DFT results

W2Pd3Pt3 [C222] / MGGAC / reflectance R at λ = 589 nm 57.50 % / refractive index at 589 nm 4.625 / imaginary refractive index (589 nm) 3.448 / refractive index at 193 nm 0.993 / imaginary refractive index (193 nm) 2.091
Bi2Ir2O7 [Fd-3m] / r2SCAN meta-GGA / reflectance R at λ = 589 nm 10.77 % / refractive index at 589 nm 1.892 / refractive index at 193 nm 1.777 / imaginary refractive index (193 nm) 1.925
LaPt4Si [Cmmm] / r2SCAN meta-GGA / reflectance R at λ = 589 nm 59.93 % / refractive index at 589 nm 2.629 / imaginary refractive index (589 nm) 3.616 / refractive index at 193 nm 1.710 / imaginary refractive index (193 nm) 1.653
Sc3GeN2 [P63/mmc], at 6 GPa / TPSS / reflectance R at λ = 589 nm 50.08 % / refractive index at 589 nm 2.606 / imaginary refractive index (589 nm) 2.807 / refractive index at 193 nm 2.000 / imaginary refractive index (193 nm) 1.877
HfZrNb2Ga2 [I4mm] / DFT (PBEsol) / reflectance R at λ = 589 nm 51.24 % / refractive index at 589 nm 3.114 / imaginary refractive index (589 nm) 2.936 / refractive index at 193 nm 1.872 / imaginary refractive index (193 nm) 2.225
Co2PdGeSi2 [P4/mmm], at p = 12 GPa / MS-PBEl / reflectance R at λ = 589 nm 51.76 % / refractive index at 589 nm 2.584 / imaginary refractive index (589 nm) 2.930 / refractive index at 193 nm 2.865 / imaginary refractive index (193 nm) 2.469
Zr2AuGa3 [R-3m] / DFT (PBEsol) / reflectance R at λ = 589 nm 47.63 % / refractive index at 589 nm 3.498 / imaginary refractive index (589 nm) 2.546 / refractive index at 193 nm 1.249 / imaginary refractive index (193 nm) 2.465
Ta3C [Cmcm] / r2SCAN meta-GGA / reflectance R at λ = 589 nm 55.15 % / refractive index at 193 nm 2.341
Au4InGaAl2S8 [Amm2] / DFT (PBEsol) / reflectance R at λ = 589 nm 27.02 % / refractive index at 589 nm 3.075 / imaginary refractive index (589 nm) 0.498 / refractive index at 193 nm 2.204 / imaginary refractive index (193 nm) 1.761
Mg4IrPtAl2 [P-6m2], at 6 GPa / r2SCAN meta-GGA / reflectance R at λ = 589 nm 42.96 % / refractive index at 589 nm 2.771 / imaginary refractive index (589 nm) 2.283 / imaginary refractive index (193 nm) 1.760
2H-tungsten(IV) telluride, +1.5% uniaxial deformation along [11-20], cell otherwise fixed / MN12-SX / reflectance R at λ = 589 nm 40.98 % / refractive index at 589 nm 4.393 / imaginary refractive index (589 nm) 0.829 / refractive index at 193 nm 1.448 / imaginary refractive index (193 nm) 2.394
niobium monoarsenide [Pnma] / r2SCAN meta-GGA / reflectance R at λ = 589 nm 48.61 % / refractive index at 589 nm 3.666 / refractive index at 193 nm 2.164 / imaginary refractive index (193 nm) 2.618
Ti2NbMn3 [P4/mmm], -0.75% uniaxial strain along [001] / MS-B86bl / reflectance R at λ = 589 nm 56.81 % / refractive index at 589 nm 5.163 / imaginary refractive index (589 nm) 3.135 / refractive index at 193 nm 0.733 / imaginary refractive index (193 nm) 2.607
C49 zirconium disilicide, +2.25% uniaxial deformation along [100], cell otherwise fixed / r2SCAN meta-GGA / reflectance R at λ = 589 nm 53.08 % / refractive index at 589 nm 4.308 / imaginary refractive index (589 nm) 2.924 / refractive index at 193 nm 1.625 / imaginary refractive index (193 nm) 2.974; vs experimental value: unstrained ZrSi2 (Cmcm): refractive index 3.544
SrMg2Cu [Cmcm] / DFT (PBEsol) / reflectance R at λ = 589 nm 69.67 % / refractive index at 589 nm 2.118 / imaginary refractive index (589 nm) 4.268 / refractive index at 193 nm 0.629 / imaginary refractive index (193 nm) 1.250
HfZr3O8 [P422] / HSE06+BSE / reflectance R at λ = 589 nm 14.61 % / refractive index at 589 nm 2.237
CaLaPt2Ni6B2 [P6/mmm], +2% (0001) biaxial strain / MN15-L / reflectance R at λ = 589 nm 55.28 % / refractive index at 589 nm 3.393 / imaginary refractive index (589 nm) 3.324 / refractive index at 193 nm 1.312 / imaginary refractive index (193 nm) 1.696
niobium trialuminide [Pmm2] / MVS / reflectance R at λ = 589 nm 53.30 % / refractive index at 589 nm 4.454 / imaginary refractive index (589 nm) 2.899 / refractive index at 193 nm 1.210 / imaginary refractive index (193 nm) 2.763
molybdenum iron boride [P4/mbm], ε_biax = +2.4% in the (110) plane, all other strains zero / r2SCAN meta-GGA / reflectance R at λ = 589 nm 55.68 % / refractive index at 589 nm 3.364 / imaginary refractive index (589 nm) 3.364 / refractive index at 193 nm 1.786 / imaginary refractive index (193 nm) 2.546
Al2Zr2TeSe [P4mm], +2% biaxial strain in the (110) plane, other dimensions held / r2SCAN meta-GGA / reflectance R at λ = 589 nm 57.81 % / refractive index at 589 nm 2.576 / imaginary refractive index (589 nm) 3.411 / refractive index at 193 nm 1.393 / imaginary refractive index (193 nm) 2.397
ScPtNS [P4/mmm] / DFT (PBEsol) (remark: doubtful: two programs disagree under PBEsol) / reflectance R at λ = 589 nm 48.55 % / imaginary refractive index (589 nm) 2.526
YLuTi2O6 [P-3m1] / DFT (PBEsol) / reflectance R at λ = 589 nm 16.48 % / refractive index at 589 nm 1.181 / imaginary refractive index (589 nm) 0.948 / refractive index at 193 nm 2.498 / imaginary refractive index (193 nm) 1.093
Mg2Zr2PdAuIn2 [P-4m2] / SCAN+rVV10 / reflectance R at λ = 589 nm 43.88 % / refractive index at 589 nm 2.699 / imaginary refractive index (589 nm) 2.357 / refractive index at 193 nm 1.595 / imaginary refractive index (193 nm) 2.329
W4Fe5Ge [P4/mmm] / r2SCAN meta-GGA / reflectance R at λ = 589 nm 52.52 % / refractive index at 193 nm 1.350
Ag2ZnSnSTe3 [Cm], +1% (001) biaxial strain / DFT (PBEsol) / reflectance R at λ = 589 nm 28.79 % / refractive index at 589 nm 3.111 / imaginary refractive index (589 nm) 0.759 / refractive index at 193 nm 1.462 / imaginary refractive index (193 nm) 2.084
Y4P3Bi [Pm-3m], at p = 1 GPa / DFT (PBEsol) / reflectance R at λ = 589 nm 37.72 % / refractive index at 589 nm 3.127 / imaginary refractive index (589 nm) 1.747 / refractive index at 193 nm 1.627 / imaginary refractive index (193 nm) 2.169
In2ZnSiO4 [C2/m], +1.5% (001) biaxial strain / r2SCAN meta-GGA / reflectance R at λ = 589 nm 40.40 % / refractive index at 589 nm 2.899 / imaginary refractive index (589 nm) 2.062 / refractive index at 193 nm 1.540 / imaginary refractive index (193 nm) 0.907
Tl2SnSeTe [P21/m] / HSE06 hybrid DFT / reflectance R at λ = 589 nm 43.19 % / refractive index at 589 nm 4.303 / imaginary refractive index (589 nm) 1.476 / refractive index at 193 nm 1.066 / imaginary refractive index (193 nm) 1.805
NiAuSn4 [P4/mmm], with the lattice vectors of NiAuIn4 / DFT (PBEsol) / reflectance R at λ = 589 nm 69.49 % / refractive index at 589 nm 2.443 / imaginary refractive index (589 nm) 4.492 / refractive index at 193 nm 0.935 / imaginary refractive index (193 nm) 2.230
copper(I) dicyanamide [Cmcm] / HSE06+BSE / reflectance R at λ = 589 nm 17.34 % / refractive index at 589 nm 2.427
MgFeCu2N [P4/mmm] / DFT (PBEsol) / reflectance R at λ = 589 nm 43.88 % / refractive index at 589 nm 2.406 / imaginary refractive index (589 nm) 2.355 / refractive index at 193 nm 1.410 / imaginary refractive index (193 nm) 1.722
lutetium(III) oxide [Cmcm] / HSE06+BSE / reflectance R at λ = 589 nm 12.79 % / refractive index at 589 nm 2.113; vs experimental value: Lu2O3 (Ia-3): refractive index 1.91 (ceramic)